First-principles data

fluorinated α-Al2O3(0001) with 10.2 F/nm², reaction Al(Me2amd)* + F* + H(Me2amd)(g) → Al(Me2amd)2* + HF(g) (Me2amd = N,N'-dimethylacetamidinate) at a top Al atom (originally bonded to 3 F and 3 O), in a rebuilt form of the surface, 1.37 nm² cell / HSE06-D3(BJ)//r²SCAN+rVV10 (remark: not checked against measurements; the surface has many rebuilt forms, and lower ones may exist) / energy of reaction for ligand uptake -0.10 eV